DFT results

| Compound | Space group | System | Functional | Remark | Result |
|---|---|---|---|---|---|
| diamond-cubic germanium | Fd-3m, No. 227 | substitutional B atom complexed with interstitial H, at the measured lattice, charge 0, C3v symmetry, local vibrational mode: the 2nd highest of 4, 2-fold degenerate | HSE06 | - | harmonic wavenumber for a supercell of 64 lattice sites with single-k-point sampling 611 cm-1 |
| (101) face of alpha-cristobalite SiO<sub>2</sub> carrying 4.9 hydroxyls per square nanometre as single silanols | - | C atom (in C4H11O2Si; bonded to 2 H, C and Si) of the adsorbed product of the step O-Si(nPr)(OMe)2* + H2O → O-Si(nPr)(OH)(OMe)* + MeOH (earlier: Si(nPr)(OMe)3 binds at O-H and loses OMe as MeOH), coverage 0.61 × 10¹⁴ cm⁻² | PBEsol ΔSCF on r2SCAN+rVV10 geometries | not checked against measurements; the product may have lower forms | core-level C 1s binding-energy shift (relative to C bonded to 2 H, C and Si in gaseous Si(nPr)(OMe)3) 0.18 eV |
| Hf<sub>0.25</sub>Zr<sub>0.75</sub>O<sub>2</sub>:Ge (Pca2₁, Ge on 6.25% of cation sites) | - | fully relaxed, one Zr<sub>23</sub>Hf<sub>7</sub>Ge<sub>2</sub>O<sub>64</sub> SQS, uniform shift-across (SA) switching path through Pbcm, O passing through the cation planes | LDA | not checked against measurements | ΔE<sub>sw</sub> (switching barrier) 142.2 meV per formula unit; reaction energy of polarization switching, E<sub>final</sub> − E<sub>initial</sub>, without dopant rearrangement 0.4 meV per formula unit; switched charge density along c divided by two (P<sub>s</sub>) 75.3 μC/cm² |
| gas-phase dissociation HfCp2Me2 → HfCpMe2 + Cp | - | - | B2GP-PLYP-D3(BJ)//ωB97X-D3(BJ) | not checked against measurements | BDE at 0 K 4.68 eV |
| amorphous In-Ga-Zn oxide (In:Ga:Zn = 1:3:2) | - | O atom (bonded to 1 In and 2 Ga; 3.18 Å from the defect) at an O vacancy (charge +2; the missing O was bonded to 3 Ga; nearest metals Ga at 1.9 Å, Ga at 1.9 Å, Ga at 2.4 Å, Zn at 2.7 Å and Zn at 3.1 Å) | r2SCAN | not checked against measurements; a learned potential made the glass; without the cell's charged background, about 0.2 eV higher per unit of positive charge; with the core hole its sign may differ | O 1s XPS binding energy shift (initial-state approximation) referenced to the mean of all O sites in the defect-free film 0.55 eV; initial-state contribution to the O 1s binding energy shift, referenced to the same atom with no defect present 0.41 eV |
| bare Cu(111) | - | reaction Ru(EtCp)2 → Ru(EtCp)* + EtCp* (Ru(EtCp)2 = bis(ethylcyclopentadienyl)ruthenium) at a full inhibitor layer of 1-octanethiol (bound by OctSH → C8H17S* + ½ H2; 6.1 per nm²), less one molecule per cell,, 1.48 nm² cell, gas at 10 Pa | transition-state theory on r2SCAN+rVV10 | not checked against measurements; from a constrained structure, not a true saddle; the final products' energy is unknown; the inhibitors move aside, over an unknown barrier; with estimated vibrations | log10 of the net turnover frequency in s⁻¹ at 150 °C, neglecting competing reactions -66.8; log10 of the net turnover frequency in s⁻¹ at 250 °C, neglecting competing reactions -54.1; log10 of the net turnover frequency in s⁻¹ at 350 °C, neglecting competing reactions -45.5 |
| Ti_Si in the Mo(110)/a-SiO<sub>2</sub>/Mo(110) stack with 1.8 excess O per nm² | - | distance 2.5 Å to the electrode's outermost atomic plane, interface 1, bonds to 4 O, 8.9×10¹³ cm⁻² | r2SCAN | one site in one model; includes another atom's leaving its site; includes a wider rearrangement of the stack; only its sign was checked against measurements | change in n-type Schottky barrier height, ΔSBH_n (positive with rising EWF) 0.17 eV |
| reaction CNH2* → NH2* + C* on N-terminated ε-TaN(10-11) | - | - | rev-vdW-DF2 | this method missed its lab check | E<sub>a</sub> from the adsorbed reactant 1.12 eV |
| Si(111), with one H on each top Si atom | - | ordered monolayer of the alkene C10H20 (Si-H* + R-CH=CH2 → Si-CH2CH2R*, R = octyl), 5.21 molecules per nm², 2 per cell | rev-vdW-DF2 | not checked against measurements | reaction energy per molecule relative to the uncoated surface and gas-phase molecules (negative = favorable) -1.48 eV; reaction energy per unit area relative to the uncoated surface and gas-phase molecules (negative = favorable) -7.7 eV/nm² |
| vacant O site in amorphous In–Ga–Zn oxide (In:Ga:Zn = 2:1:1) | - | mean over O[1Ga+2Zn] environments | r2SCAN | a learned potential made the glass; not checked against measurements | relative energy with respect to the average oxygen site, charge +2 0.13 eV |
| gaseous IrBr4 | - | name: iridium tetrabromide | r2SCAN-D4//ωB97X-D3(BJ) | not checked against measurements; a ground state's spin is unsure | vertical ionization potential 8.65 eV; adiabatic ionization energy 8.45 eV; EA (vertical) 3.05 eV; EA (adiabatic) 4.09 eV |
| gaseous BiMe2 | - | name: dimethylbismuth | PBE0-D3(BJ)//ωB97X-D3(BJ) | not checked against measurements | vertical ionization potential 7.20 eV; EA (vertical) 0.73 eV; EA (adiabatic) 0.84 eV; anion vertical electron detachment energy (VEDE) 0.83 eV |
| amorphous 1:4:1 indium-gallium-zinc oxide | - | Ga atom (with a share of the trapped electrons; neighbours O at 1.85, 1.88 and 2.08 Å; nearest metal In at 2.65 Å; 3.49 Å from the defect) at interstitial H (charge -1; as a hydroxyl; nearest metals Ga at 2.4 Å, In at 2.4 Å, Ga at 2.6 Å, Ga at 2.7 Å and Ga at 3.3 Å) | r2SCAN ΔSCF | not checked against measurements; a learned potential made the glass; metals trap two of the electrons, and in HSE06 such forms are almost never as stable as charge +1; includes a lasting rearrangement of the glass; without the cell's charged background, about 0.2 eV higher per unit of positive charge | ΔBE(Ga 2p) relative to the Ga mean in the defect-free film -0.71 eV |
| EI fragmentation of gaseous Mn(OAc) to Mn⁺ (Mn(OAc) + e⁻ → Mn⁺ + OAc + 2e⁻) | - | - | ωB97M-V//ωB97X-D3(BJ) | not checked against measurements | thermodynamic threshold (T = 0 K) 11.13 eV |
| Sb-doped SiGe (F-43m, 3.7×10²⁰ cm⁻³, 1.56% of Ge sites substituted) | - | ordered alloy phase, periodic dopants in the neutral charge state, undoped r2SCAN lattice vectors, spin-orbit effects omitted | TASK on r2SCAN geometries | not checked against measurements | Fermi energy measured from the bottom of the conduction band in the dopant-free host with as many added electrons and a uniform neutralizing background 0.148 eV |
| a free-standing (011) film of 8 cation layers cut from polar orthorhombic (Pca21) HfO2 | - | polar axis c, with 2 × (F⁻ added on the positive face and O replaced by F on the negative face) per 37 Å² cell | r2SCAN+rVV10 | not checked against measurements; includes the effect of the field from its faces' net charge; it may have no barrier to the lower form; rough, as the bare film leaves this phase; only metastable | energy change relative to the clean slab per surface charge pair added, with HF uptake and H<sub>2</sub>O release (negative if favourable) -1.944 eV |